DFT results

* orthorhombic Co2IrB in Pnma, #62: r²SCAN shear modulus 59 GPa, Young's modulus 164 GPa
* orthorhombic Mn5Pd3 in Cmmm, #65: r²SCAN shear modulus 65 GPa, Young's modulus 167 GPa
* tetragonal Cs3MnCl5 in I4/mcm, #140: r2SCAN+U shear modulus 8 GPa, Young's modulus 19 GPa
* rhombohedral K4Ag3SnF14 in R-3m, #166: r²SCAN shear modulus 13 GPa, Young's modulus 35 GPa
* monoclinic VSi17N24 in Pm, #6: r²SCAN shear modulus 120 GPa, Young's modulus 310 GPa
* GdScO3 in Pnma: r²SCAN shear modulus 89 GPa, Young's modulus 228 GPa
* Zr2Nb4Fe7 in R-3m: r²SCAN shear modulus 83 GPa, Young's modulus 211 GPa
* orthorhombic WB4 in Immm, #71: r²SCAN shear modulus 262.9 GPa, Young's modulus 611 GPa
* Ba5Fe8Co2As10 in I4/m: r²SCAN shear modulus 34 GPa, Young's modulus 85 GPa
* cubic Co5Ga8 in I-43m, #217: LDA shear modulus 59 GPa, Young's modulus 160 GPa
* tetragonal Ba8Ta9O27 in P4/mmm, #123: r²SCAN shear modulus 106 GPa, Young's modulus 271 GPa
* orthorhombic YCu in Cmcm, #63: r²SCAN shear modulus 16 GPa, Young's modulus 46 GPa